Computed values

DFT-r2SCAN run on interstitial C at the Σ9 (114)[1-10] symmetric tilt grain boundary in bcc Mo, one C atom per 0.21 nm² of boundary, pulled along its normal at 0 K with the lateral lattice held, 36-site bicrystal 4.5 Å across at its narrowest with boundaries 14 Å apart (remark: not checked against measurements) finished: change in peak tensile stress relative to the pristine grain boundary = 40.0 %
RPBE + defect scattering theory run on Nb [Im-3m], I on Nb's site finished: dilute-limit defect resistivity per at.% = 5.97 μΩ cm per at.%
ωB97M-V/SMD//B3LYP-D4 run on aqueous cleavage of the Si-O bond of Si(OH)3-OAl(OH)3⁻ (a cluster model of a silicate of Al) by water, associative mechanism in pure water, 3 extra explicit H2O, alternative to the lowest-energy path found (remark: this method missed its lab check; the metal has fewer neighbors than in many solids, so may react far more easily than its film; the metal may hold too few waters; forms with a further bridge, which can be much lower, were left out) finished: effective activation Gibbs energy at 25 °C (maximum rise above the lowest preceding minimum, reactants included) = 114.1 kJ/mol
r2SCAN+rVV10 run on antipolar orthorhombic (Pbca) HfO₂ doped with 3.12 cat.% Cd, charge-compensated by oxygen vacancies on 1.56% of the O sites, σ = 0, single SQS configuration, Hf₃₁CdO₆₃ finished: mean net Bader charge of Cd = 1.32 e, mean net Bader charge of Hf = 2.73 e, mean net Bader charge of O = -1.36 e
r2SCAN with HSE06 band edges run on periclase (MgO), Ti interstitial defect (remark: a lower state may be missing; less sure for a partly filled d or f shell; the host's gap may be too narrow) finished: transition level ε(+2/+1) measured from the VBM = 4.90 eV, transition level ε(+2/+1) measured down from the CBM = 1.64 eV, transition level ε(+1/0) measured from the VBM = 6.34 eV, transition level ε(+1/0) measured down from the CBM = 0.19 eV
PBEsol on r2SCAN+rVV10 geometries run on rutile TiO₂/ZrO₂ (100) superlattice, 1/3 cation-layer stacking, stress-free, P2 symmetry, ideal rutile axes (remark: not checked against measurements) finished: average a-axis dynamical effective charge of oxygen = -2.82 e, mean Born effective charge Z*_bb of O = -2.83 e, mean O Born charge Z* parallel to the c axis = -3.10 e
PBE0-D3(BJ)/SMD//B3LYP-D4 with no outer waters run on [Mn(NH₂OH)(H₂O)₅]²⁺ + NH₂OH ⇌ [Mn(NH₂OH)₂(H₂O)₄]²⁺ + H₂O in water, ligand, in any protonation state: hydroxylamine (remark: the same calculation in ωB97M-V/SMD missed its lab check; the method's mean absolute error on like measurements is 8.8 log units) finished: lg K for complex formation at 25 °C = 2.4
DFT-PBEsol run on S at the Σ3 (111)[1-10] symmetric tilt grain boundary in fcc Rh, one solute atom per 0.75 nm² (remark: the same calculation in r2SCAN missed its lab check) finished: E_seg at the most favorable segregation site, relative to a substitutional site in bulk Rh (negative if bound) = -0.10 eV
ωB97M-V//ωB97X-D3(BJ) run on gaseous c-C5HF7, name: 1,3,3,4,4,5,5-heptafluorocyclopentene (remark: not checked against measurements) finished: E(neutral) − E(anion) at the anion's equilibrium geometry = 1.81 eV
transition-state theory on ωB97M-V//r2SCAN+rVV10 run on methylated amorphous SiO2 (a model of SiOCH), with 2.8 Si-CH3 and 1.4 OH per nm², reaction tBuCOOH → C5H10O2(CH3)* (in which the surface's Si-C bond parts, with what it took from the surface in brackets; tBuCOOH = pivalic acid), 1.45 nm² cell, gas at 10 Pa (remark: r2SCAN+rVV10 missed its lab check on sticking probabilities; one patch of a glass that a learned potential made; the slab may have a lower form; with estimated vibrations) finished: decadic logarithm of the rate coefficient in s⁻¹ for reaction out of the adsorbed state at 250 °C = -20.1
PBEsol + Boltzmann transport with a constant mean free path run on Heusler CuAuZn2 [Fm-3m], r2SCAN structure (remark: not checked against measurements; the lattice has imaginary phonons at 295 K in one or more functionals) finished: three-axis-averaged transverse orbital Δρ/ρ(0) at Bℓ = 100 T nm (ℓ the mean free path) = 0.52 %, three-axis-averaged transverse orbital Δρ/ρ(0) at Bℓ = 1000 T nm (ℓ the mean free path) = 18 %, orbital magnetoresistance with field parallel to current (average of three axes, B times mean free path = 100 T nm) = 0.24 %, orbital magnetoresistance with field parallel to current (average of three axes, B times mean free path = 1000 T nm) = 8.9 %
DFT-r2SCAN run on amorphous indium gallium zinc oxide with an atomic ratio of In:Ga:Zn = 1:2:1, H atom (of a hydroxyl; nearest O at 0.971 and 2.24 Å; its O has Ga at 1.90 Å (which has 4 O), Ga at 1.97 Å (5 O)) at interstitial H (charge +1; as a hydroxyl; nearest metals Ga at 2.4 Å, Ga at 2.4 Å, Zn at 2.4 Å, Ga at 2.7 Å and Zn at 2.8 Å) (remark: such values missed their lab check, which had only other elements; a learned potential made the glass) finished: ²H quadrupolar coupling constant (C_Q) = 0.278 MHz, quadrupolar asymmetry parameter η_Q = 0.06
transition-state theory on PBE0-D3(BJ) run on gas-phase reaction ZnMe2 + H2S → ZnMe(SH) + CH4 (remark: not checked against measurements; the barrier from the reactants' complex may be much higher) finished: common logarithm of the pseudo-unimolecular rate constant in s⁻¹ at 200 °C with the co-reactant at 100 Pa = -3.6, common logarithm of the pseudo-unimolecular rate constant in s⁻¹ at 300 °C with the co-reactant at 100 Pa = -2.4, common logarithm of the pseudo-unimolecular rate constant in s⁻¹ at 400 °C with the co-reactant at 100 Pa = -1.4
DFT-PBEsol run on δ-TiN, Mn at the Ti position (remark: not checked against measurements) finished: hydrostatic strain-induced shift in formation energy at ΔV/V = +1.5% = 5 meV, formation energy relative to the unstrained crystal at +2% biaxial strain in the (001) plane = -24 meV, formation energy relative to the unstrained crystal at -1% strain under [100] uniaxial stress = -14 meV, formation energy relative to the unstrained crystal at +1% strain under [100] uniaxial stress = -5 meV
DFT-PBEsol run on polar orthorhombic (Pca21) HfO2 with Al on 6.25% of the cation sites and Nb on 6.25% of the cation sites, stress-free, one quasi-random Hf28Al2Nb2O64 cell, lowest unconstrained path found for polarization reversal in 32 formula units (remark: not checked against measurements) finished: ΔE_sw (switching barrier) = 36.9 meV per formula unit
HSE06 on r2SCAN+rVV10 geometries run on freestanding nanosheet of polar Pmn2_1-phase HfO₂ with (100) faces and 7 cation layers, Miller indices referred to a 3.4 × 5.1 × 3.8 Å cell, clean surface (remark: not checked against measurements; it may have no barrier to the lower form; only metastable) finished: surface energy per unit area (mean of both faces) = 1.8 J/m^2, energy above the bulk monoclinic (P21/c) polymorph = 773.4 meV per cation, size of the vacuum-level shift from one face to the other = 0.00 eV